First-principles data

lone H2O molecule on substrate-free graphene with a C6 ring vacancy whose 6 perimeter carbon sites are occupied by nitrogen, at the maximum of the minimum-energy path through the sheet by r2SCAN+rVV10 -> center-of-mass distance from the midplane of the sheet 0.02 Å, lateral distance of the center of mass from the defect center 0.01 Å, acute angle between the line from the molecule's O to the mean of its H and the sheet's normal 89 degrees, molecular Bader charge -0.03 e, smallest separation between hydrogen in the molecule and nitrogen in the sheet 1.93 Å, longest O-H bond length in the molecule 0.968 Å